Calculated properties

Formula	Symmetry	Method	Result
SrTiF6	R-3m	hybrid DFT (HSE06)	volume 13 Å³ per atom
Hg5K2Cl12	F-43m	r²SCAN+rVV10	volume 34 Å³ per atom
Zn2La	Imma	DFT (PBE)	density 6.63 g/cm³; energy above competing phases -38 meV/atom; cohesive energy 2.52 eV/atom; states at Fermi level 0.94 per eV per atom
AlSeBr	P21/c	hybrid DFT (HSE06)	calculated least direct gap 4.61 eV
SrC6	P63/mmc	DFT (r2SCAN)	volume 11 Å³ per atom
Bi2MgSrRb2	Pmc2_1	r²SCAN+rVV10	energy of formation -0.7 eV per atom
MoCs2ICl5	C2/m	r²SCAN+U+rVV10	volume 31 Å³ per atom
KTaMoO6	R3	DD-r²SCANH with spin-orbit coupling	excess of the least direct gap over the band gap by DD-r2SCANH 0.02 eV
CeOsSi3	I4mm	DFT (PBE)	shear modulus 65.6 GPa; Young's modulus 168 GPa
Br2·H2O	C2/c	r²SCAN+rVV10	density 3.32 g/cm³; cohesive energy 2.68 eV/atom
RhVSb	F-43m	DFT (r2SCAN)	volume 19 Å³ per atom
MnVTi	Cmcm	DFT (r2SCAN)	density 5.91 g/cm³; energy above competing phases 30 meV/atom; cohesive energy 4.31 eV/atom; states at Fermi level 0.59 per eV per atom